Sc6WO12 (R-3)
functional: r2SCAN meta-GGA
remark: without LO-TO splitting
highest Γ-point phonon frequency: 840 cm-1

RuReB2 (P-6m2)
functional: r2SCAN meta-GGA
theoretical density: 12.42 g/cm3
decomposition energy ΔEd (compound minus competing phases): 69 meV/atom
cohesive energy: 6.80 eV per atom
density of states at the Fermi level: 0.42 per eV per atom

La2Pd2O5 (P42/m)
functional: Meep, on r2SCAN with the gap of HSE06
WGP ER (λ = 193 nm): 33.9 dB
transmission of the wire grid at 193 nm: 29 %

HfTe2O6 (Pa-3)
functional: G0W0 with spin-orbit coupling
calculated VBM–CBM gap: 5.68 eV

Cd4Ba9Sb8Te (Pmc21)
functional: r2SCAN+rVV10
theoretical density: 5.66 g/cm3
decomposition energy ΔEd (compound minus competing phases): 23 meV/atom
cohesive energy: 3.43 eV per atom

M'-TaDyO4
functional: r2SCAN meta-GGA
lattice thermal conductivity κa at 300 K from r2SCAN BTE calculations: 7.98 W/mK
phonon thermal conductivity along b at 300 K from r²SCAN Boltzmann transport calculations: 5.10 W/mK
lattice thermal conductivity along the c axis at 300 K (BTE, r2SCAN): 8.02 W/mK
phonon mean free path at 50% cumulative lattice thermal conductivity at 300 K (BTE, r2SCAN): 30.3 nm
Tr(κL)/3 of the isotopically pure material at 300 K (BTE, r2SCAN functional): 7.11 W/mK
Γ_4ph/Γ_total of heat-carrying phonons at 300 K (r2SCAN, BTE): 4.3 %

ordered Cs0.5Rb0.5Pb (I41/acd)
functional: r2SCAN+rVV10
shear modulus G: 7 GPa
elastic modulus (E): 17 GPa

HgPt5Ba2 (P2/m)
functional: r2SCAN meta-GGA
magnetization M: 0.00 μB/atom